Simulation summary

crystal, symmetry, theory, result
MnCrMo, "Imma, No. 74", r2SCAN with spin–orbit coupling, magneto-crystalline anisotropy energy density K_MCA 2.13 MJ/m³; magneto-crystalline anisotropy energy E_MCA 0.26 meV per magnetic atom; anisotropy field 11 T; hardness parameter κ 3.45; theoretical limit of the magnetic energy product (BH)_max 45 kJ/m³
GaCo3Fe2, "P-3m1, No. 164", r2SCAN with spin–orbit coupling, magneto-crystalline anisotropy energy density K_MCA -0.0002 MJ/m³; magneto-crystalline anisotropy energy E_MCA 0.00 meV per magnetic atom
Ti4Co3Zn, Pmmm, r2SCAN with spin–orbit coupling, magneto-crystalline anisotropy energy density K_MCA 0.013 MJ/m³; magneto-crystalline anisotropy energy E_MCA 0.0030 meV per magnetic atom; anisotropy field 0.12 T; hardness parameter κ 0.45; theoretical limit of the magnetic energy product (BH)_max 15 kJ/m³
Al4GaCo5, "P4/mmm, No. 123", r2SCAN with spin–orbit coupling, magneto-crystalline anisotropy energy density K_MCA 0.13 MJ/m³; magneto-crystalline anisotropy energy E_MCA 0.018 meV per magnetic atom
Al2RhMn, "P4/mmm, No. 123", r2SCAN with spin–orbit coupling, magneto-crystalline anisotropy energy density K_MCA 0.051 MJ/m³; magneto-crystalline anisotropy energy E_MCA 0.017 meV per magnetic atom
AlNi12Ge3, "P4/mmm, No. 123", r2SCAN with spin–orbit coupling, magneto-crystalline anisotropy energy density K_MCA 0.10 MJ/m³; magneto-crystalline anisotropy energy E_MCA 0.023 meV per magnetic atom
Fe8As, I4/mmm, r2SCAN with spin–orbit coupling, magneto-crystalline anisotropy energy density K_MCA -1.01 MJ/m³; magneto-crystalline anisotropy energy E_MCA -0.086 meV per magnetic atom
V5MoMn4, P4/mmm, r2SCAN with spin–orbit coupling, magneto-crystalline anisotropy energy density K_MCA -0.26 MJ/m³; magneto-crystalline anisotropy energy E_MCA -0.024 meV per magnetic atom
Rh2Sn, Pnma, r2SCAN with spin–orbit coupling, magneto-crystalline anisotropy energy density K_MCA 0.086 MJ/m³; magneto-crystalline anisotropy energy E_MCA 0.013 meV per magnetic atom
GdRbSe2, "R-3m, No. 166", r2SCAN with spin–orbit coupling, magneto-crystalline anisotropy energy density K_MCA 0.14 MJ/m³; magneto-crystalline anisotropy energy E_MCA 0.11 meV per magnetic atom
GaZnFe14, "Cmmm, No. 65", r2SCAN with spin–orbit coupling, magneto-crystalline anisotropy energy density K_MCA 0.28 MJ/m³; magneto-crystalline anisotropy energy E_MCA 0.023 meV per magnetic atom; anisotropy field 0.31 T; hardness parameter κ 0.26; theoretical limit of the magnetic energy product (BH)_max 474 kJ/m³
Pt2CrV, "Cmmm, No. 65", r2SCAN with spin–orbit coupling, magneto-crystalline anisotropy energy density K_MCA 0.078 MJ/m³; magneto-crystalline anisotropy energy E_MCA 0.014 meV per magnetic atom
YNi6Pt6, Immm, r2SCAN with spin–orbit coupling, magneto-crystalline anisotropy energy density K_MCA 2.30 MJ/m³; magneto-crystalline anisotropy energy E_MCA 0.44 meV per magnetic atom; anisotropy field 14 T; hardness parameter κ 4.16; theoretical limit of the magnetic energy product (BH)_max 33 kJ/m³
SrEuSi2N4, I-4, r2SCAN with spin–orbit coupling, magneto-crystalline anisotropy energy density K_MCA -0.36 MJ/m³; magneto-crystalline anisotropy energy E_MCA -0.23 meV per magnetic atom
CrAlNaF6, "Imma, No. 74", r2SCAN with spin–orbit coupling, magneto-crystalline anisotropy energy density K_MCA 0.070 MJ/m³; magneto-crystalline anisotropy energy E_MCA 0.049 meV per magnetic atom
Co9Ti2Zr, "R-3m, No. 166", r2SCAN with spin–orbit coupling, magneto-crystalline anisotropy energy density K_MCA 1.01 MJ/m³; magneto-crystalline anisotropy energy E_MCA 0.087 meV per magnetic atom; anisotropy field 3.0 T; hardness parameter κ 1.34; theoretical limit of the magnetic energy product (BH)_max 141 kJ/m³
AlV7, "R-3m, No. 166", r2SCAN with spin–orbit coupling, magneto-crystalline anisotropy energy density K_MCA 0.0099 MJ/m³; magneto-crystalline anisotropy energy E_MCA 0.0010 meV per magnetic atom
Ir2CoScB, "P4/mmm, No. 123", r2SCAN with spin–orbit coupling, magneto-crystalline anisotropy energy density K_MCA 0.48 MJ/m³; magneto-crystalline anisotropy energy E_MCA 0.20 meV per magnetic atom; anisotropy field 4.5 T; hardness parameter κ 2.89; theoretical limit of the magnetic energy product (BH)_max 14 kJ/m³
MnBiAgCl6, "P-31c, No. 163", r2SCAN with spin–orbit coupling, magneto-crystalline anisotropy energy density K_MCA -0.0084 MJ/m³; magneto-crystalline anisotropy energy E_MCA -0.012 meV per magnetic atom
Ni3Cu, Pmmn, r2SCAN with spin–orbit coupling, magneto-crystalline anisotropy energy density K_MCA 0.025 MJ/m³; magneto-crystalline anisotropy energy E_MCA 0.0023 meV per magnetic atom
FeCoSi, P-62m, r2SCAN with spin–orbit coupling, magneto-crystalline anisotropy energy density K_MCA 0.71 MJ/m³; magneto-crystalline anisotropy energy E_MCA 0.075 meV per magnetic atom; anisotropy field 1.7 T; hardness parameter κ 0.89; theoretical limit of the magnetic energy product (BH)_max 222 kJ/m³
V2Co2Pd, P4/mbm, r2SCAN with spin–orbit coupling, magneto-crystalline anisotropy energy density K_MCA 0.33 MJ/m³; magneto-crystalline anisotropy energy E_MCA 0.064 meV per magnetic atom
Sn2Fe, "Fddd, No. 70", r2SCAN with spin–orbit coupling, magneto-crystalline anisotropy energy density K_MCA 0.17 MJ/m³; magneto-crystalline anisotropy energy E_MCA 0.063 meV per magnetic atom; anisotropy field 0.93 T
InCoMn2C, "P4/mmm, No. 123", r2SCAN with spin–orbit coupling, magneto-crystalline anisotropy energy density K_MCA -0.51 MJ/m³; magneto-crystalline anisotropy energy E_MCA -0.068 meV per magnetic atom